When a neutral nitrogen vacancy defect in beta-Ca3Al2N4 (at (0.12, 0.32, 0.02), Wyckoff 8f, μ_N at the N-rich limit) is calculated with r2SCAN meta-GGA, the defect formation energy is 4.80 eV. We ran r2SCAN with HSE06 band edges on Ni on Cu's site in CuIn2PS2 (I-4m2) and found that its (+/0) CTL above the VBM is 0.84 eV and its (+/0) CTL below the CBM is 0.14 eV.